First-principles data

1. monoclinic HfO2 [P21/c], N on O's site next to interstitial Li, charge 0, on the O site with 4 Hf at 2.14 to 2.25 Å: r2SCAN (remark: such values missed their lab check) initial-state O 1s binding-energy shift from the perfect crystal (one atom 3.5 Å from the defect's centre, the lower in value of 2 sorts there) -0.09 eV, initial-state O 1s binding-energy shift from the perfect crystal (one atom 3.5 Å from the defect's centre, the higher in value of 2 sorts there) 0.00 eV, initial-state O 1s binding-energy shift from the perfect crystal (mean over 2 atoms 5.3 Å from the defect's centre) 0.16 eV
2. baddeleyite (ZrO₂), Ta(Zr)-Va(O), q = +1, 4-fold coordinated O site, host O–Zr bond lengths 2.15–2.27 Å: r2SCAN (remark: such values missed their lab check) initial-state O 1s binding-energy shift from the perfect crystal (one atom 3.2 Å from the defect's centre) 0.22 eV, initial-state O 1s binding-energy shift from the perfect crystal (one atom 3.4 Å from the defect's centre, the lower in value of 2 sorts there) 0.14 eV, initial-state O 1s binding-energy shift from the perfect crystal (one atom 3.4 Å from the defect's centre, the higher in value of 2 sorts there) 0.29 eV, initial-state O 1s binding-energy shift from the perfect crystal (one atom 3.5 Å from the defect's centre) 0.19 eV, initial-state O 1s binding-energy shift from the perfect crystal (one atom 3.9 Å from the defect's centre) 0.14 eV, initial-state O 1s binding-energy shift from the perfect crystal (one atom 4.0 Å from the defect's centre) 0.19 eV